Simulation summary

RPA@r2SCAN gives Sr3PbO4 in I4mm a formation energy of -2.36 eV per atom.
HSE12s gives intermetallic Al2PtPd in P4/mmm (remark: without LO-TO splitting) a highest zone-center phonon frequency of 336 cm⁻¹.
PBEsol gives intermetallic MgPd3Au2 in P-3m1 a density of states within about 0.2 eV of the Fermi level of 0.228 states/eV per atom, a shear modulus (Hill average) of 34.58 GPa, a Young's modulus (Hill average) of 96.77 GPa, an elastic constant C11 of 254.7 GPa, an elastic constant C12 of 129.2 GPa and an elastic constant C13 of 89.68 GPa.
PBEsol predicts that the lead bismuth fluoride PbBiF5 in C2/c has a formation energy of -2.32 eV per atom.
HSE06 predicts that Lu4O4H3F in Pm has a density of 9.027 g/cm³, a mean distance to the nearest neighbour of 2.224 Å, a lattice constant a of 6.413 Å, a lattice constant b of 3.697 Å, a lattice constant c of 6.459 Å and a β of the conventional cell of 109.3 °.
rMS-RPBEl gives α-elemental boron in R-3m (ε = +1.5% along [11-20], all other strain components zero) an energy relative to the unstrained cell of 2.171 meV/atom and a uniaxial stress, positive in tension of 6.443 GPa.
LDA predicts that Cu2PS4 in I-42m ((001)-plane biaxial strain: -1.2%) has a density of states within about 0.2 eV of the Fermi level of 0.925 states/eV per atom.
PBEsol predicts that InAl5N4As2 in R3 has a formation energy of -0.68 eV per atom.
PBEsol predicts that the potassium barium platinum oxide K2BaPtO4 in I-4m2 has a formation energy of -1.49 eV per atom.
PBEsol predicts that Hf5GeN8 in R-3m (remark: doubtful) has a static dielectric constant of 67.4.
DD-RSH-CAM gives SnBrI in C2/m (same cell size and shape as PbBrI) a calculated smallest direct gap of 3.053 eV.
PBEsol gives the platinum germanide Pt5Ge in C2/m a lowest optical phonon at the zone centre (negative if imaginary) of 54.78 cm⁻¹.